Hg1 Se4 Zn3 [Pmn21], N replacing Se, 4b site (0.24, 0.66, 0.36), under growth conditions most favorable to the defect / r2SCAN+rVV10 with HSE06 band edges / formation energy with Fermi level in mid gap: 3.02 eV
rutile germanium dioxide, Ag(i) diffusion, q=+1 / DFT-HSE06 (remark: this method missed its lab check) / migration barrier (along [0 0 1]): 0.17 eV
C1 O1 Zr2(0001) surface [R-3m], Zr-terminated, with C beneath / DFT-r2SCAN / work function: 4.42 eV
Hf1 Mg1 Zn4(10-12) surface [P6/mmm], Zn-terminated, with Zn and MgHf beneath / DFT-r2SCAN / tensile surface stress averaged over directions: 1.1 N/m
Au2 K2 S4 Sn1 [P-1], Au antisite on the K site, 2i site at (0.21, 0.19, 0.58), under the growth conditions most favorable for the defect / r2SCAN+rVV10 with HSE06 band edges / formation energy with Fermi level in mid gap: 1.04 eV
N4 Ta2 Y1 [Cmcm] / DFT-r2SCAN / volume: 11.7 Å³/atom
Ti4NiPd [P4/mmm], (100) surface, ending in Ti2Ni over Ti2Pd / DFT-r2SCAN / work function: 3.53 eV
Sr1.333Ba0.667Ti6O13 [C2/m], configurationally random alloy / r2SCAN+U / mixing energy: 0.6 meV/atom / interaction parameter: 0.028 eV per shared site / net spin moment: 0.00 μB/atom / density: 4.44 g/cm³ / volume above Vegard's law: 0.0 %
Fe2 S1 Se3(001) surface [Pm], Se-terminated, with Fe and Se beneath, from the bulk band edges / DFT-HSE06 / ionization potential: 5.26 eV
SrSi7P10 [P1], Co on Sr's site, in the growth that favours it most / r2SCAN with HSE06 band edges / formation energy with Fermi level at valence band top (charge +3): 3.43 eV / formation energy with Fermi level at valence band top (charge +2): 2.79 eV / formation energy with Fermi level at valence band top (charge +1): 2.88 eV / formation energy with Fermi level at valence band top (charge 0): 3.20 eV / formation energy with Fermi level at valence band top (charge -1): 4.11 eV
γ-germanium nitride [Fd-3m], Al replacing Ge, 16d site (0.5, 0.5, 0.5), in equilibrium with the host's decomposition products / r2SCAN with HSE06 band edges (remark: further charges may be stable) / formation energy with Fermi level in mid gap: 0.63 eV
zinc-blende CdTe [F-43m], As on Te's site / r2SCAN+rVV10 with HSE06 band edges (remark: further charges may be stable) / unpaired electrons (charge 0): 1 / unpaired electrons (charge -1): 0.00
GaN (gallium nitride), P–Li complex (P(N)–Li(Ga)) / DFT-r2SCAN (remark: Li_Ga–P_N(+2) can rearrange into a lower defect; Li_Ga–P_N can rearrange into a lower defect) / metastable transition level above valence band (+2/+1): 0.91 eV
B2 La1 Rh1 Ru2(001) surface [Cmmm], Ru2Rh-terminated, with LaB2 beneath / DFT-r2SCAN / work function: 4.34 eV
LaCuOTe (lanthanum copper oxytelluride) [P4/nmm], (101) surface, Te-terminated, with CuO beneath / DFT-r2SCAN / surface energy: 0.63 J/m2
GaAs (gallium arsenide), Ni replacing Ga, at the defect's most favorable μ limit / r2SCAN with HSE06 band edges / formation energy with Fermi level in mid gap: 1.11 eV
wurtzite beryllium oxide [P63mc], vacancy–vacancy complex (V(O)–V(O)) / DFT-HSE06 (remark: v_O–v_O(+4) may not be converged; shallow levels aren't counted) / highest stable charge: 4 e
S3 Sb1 Sc4(10-11) surface [P63/mmc], terminated by Sb (out of ScSb), with Sc, Sc, S, ScS, Sb (out of ScSb), S, Sc (out of ScSb) and Sc beneath / DFT-r2SCAN / work function: 3.65 eV
Ge2 Ir1 La1 Rh1(001) surface [P4/nmm], terminated by half a plane of La, with Ir beneath / DFT-r2SCAN / work function: 2.55 eV
Pt1 Se1(102) surface [P42/mmc], terminated by half a plane of Pt, with PtSe2 beneath, from the bulk band edges / DFT-r2SCAN / ionization potential: 5.54 eV
WMo3 [Cmcm], (010) surface, ending in WMo3 over WMo3 / DFT-r2SCAN / work function: 4.65 eV
MgO (magnesium oxide), Mg vacancy, at the defect's most favorable μ limit / r2SCAN with HSE06 band edges (remark: further charges may be stable) / formation energy with Fermi level in mid gap: 0.56 eV
Cu0.254Ni0.746 [Fm-3m], configurationally random alloy / DFT-r2SCAN / mean nearest neighbour distances (Ni–Ni): 2.47 Å / mean nearest neighbour distances (Ni–Cu): 2.49 Å / mean nearest neighbour distances (Cu–Cu): 2.48 Å
CoC4N2H4Cl2(010) surface [Cmmm], terminated by 2 H, with Cl beneath / r2SCAN+rVV10 / outer atoms move out from slab middle (H): -0.01 Å